Simulation summary

r2SCAN predicts that In substituting for Zn (site 1 of 2) in AgZn2Ga (R3m) (12.5% In) has an electronic density of states near the Fermi level (within about 0.4 eV) of 0.298 states/eV per atom. r2SCAN gives Ti2Ni-type Hf2Rh an electronic density of states near the Fermi level (within about 0.4 eV) of 0.813 states/eV per atom. PBEsol predicts that a neutral Y-on-Al antisite (12-fold site) in YMn2Al5 (I4/mmm) (32-atom cell) has an electronic density of states near the Fermi level (within about 0.4 eV) of 0.589 states/eV per atom, an electron spin polarization in an energy window around EF of -23.66 % and a maximum atom-resolved spin moment of 2.171 Bohr magnetons. HSE06 predicts that a V_{Co} (q = 0) center in tetragonal CoAl5 (I4/mcm, #140) (24 atoms per supercell) has an electronic density of states near the Fermi level (within about 0.4 eV) of 0.272 states/eV per atom. HSE06 predicts that In substituting for Sn (6-fold site) in YV6Sn6 (P6/mmm) (5.56% In) has an electronic density of states near the Fermi level (within about 0.4 eV) of 0.382 states/eV per atom. MS-PBEl gives Si substituting for Al in SrPt3Al2 (P6/mmm) (8.33% Si) an electronic density of states near the Fermi level (within about 0.4 eV) of 0.290 states/eV per atom. r²SCAN+rVV10 gives a Sc_{Mo} center in cubic Ba2NbMoO6 (Fm-3m, #225) (site fraction 1/4) an electronic density of states near the Fermi level (within about 0.4 eV) of 0.101 states/eV per atom, an electron spin polarization in an energy window around EF of 34.76 %, a total spin magnetic moment of the cell of 8.735 Bohr magnetons and a maximum atom-resolved spin moment of 1.678 Bohr magnetons. r²SCAN+rVV10 predicts that orthorhombic Ni2SnSb (Pbcm, #57) has an electronic density of states near the Fermi level (within about 0.4 eV) of 0.471 states/eV per atom. r2SCAN predicts that a V_{Mg} (q = 0) center (site 4 of 5) in tetragonal CaMg14Hf (P4/mmm, #123) (32 atoms per supercell) has an electronic density of states near the Fermi level (within about 0.4 eV) of 0.552 states/eV per atom. r2SCAN predicts that a V_{Li} (q = 0) center in cubic LiTcF6 (Fm-3m, #225) (32 atoms per supercell) has an electronic density of states near the Fermi level (within about 0.4 eV) of 1.004 states/eV per atom. PBEsol predicts that a Co_{Sn} (q = 0) center in cubic Fe2CoSn (F-43m, #216) (32 atoms per supercell) has an electronic density of states near the Fermi level (within about 0.4 eV) of 0.764 states/eV per atom, an electron spin polarization in an energy window around EF of -29.17 %, a total spin magnetic moment of the cell of 46.35 Bohr magnetons and a maximum atom-resolved spin moment of 2.797 Bohr magnetons. HSE06 gives tetragonal NiPdCu4Zn6 (I4/mmm, #139) an electronic density of states near the Fermi level (within about 0.4 eV) of 0.263 states/eV per atom. HSE06 gives a Mn_{Hf} center in monoclinic HfPt3Pd4 (C2/m, #12) (site fraction 1/4) an electronic density of states near the Fermi level (within about 0.4 eV) of 0.576 states/eV per atom, an electron spin polarization in an energy window around EF of -11.94 %, a total spin magnetic moment of the cell of 6.605 Bohr magnetons and a maximum atom-resolved spin moment of 4.452 Bohr magnetons. rev-vdW-DF2 predicts that tetragonal TaCoAl2 (P4/mmm, #123) has an electronic density of states near the Fermi level (within about 0.4 eV) of 0.458 states/eV per atom. PBEsol predicts that orthorhombic Ni5Ag3 (Cmmm, #65) has an electronic density of states near the Fermi level (within about 0.4 eV) of 1.468 states/eV per atom, an electron spin polarization in an energy window around EF of -45.42 %, a maximum atom-resolved spin moment of 0.481 Bohr magnetons, a magnetocrystalline anisotropy per atom (positive favours an easy axis over an easy plane) of 0.023 meV/atom, a MAE density (easy axis if positive) of 0.291 MJ/m³ and a M_orb for the most magnetic atomic species of 0.051 Bohr magnetons. PBEsol predicts that Sc2Ta5VRu8 (I4/mmm) has an electronic density of states near the Fermi level (within about 0.4 eV) of 0.815 states/eV per atom, an electron spin polarization in an energy window around EF of 18.50 %, a Voigt–Reuss–Hill shear modulus of 90.11 GPa, an E_VRH of 240.3 GPa, a highest zone-center phonon frequency of the computed cell of 290.6 1/cm and a maximum atom-resolved spin moment of 1.268 Bohr magnetons.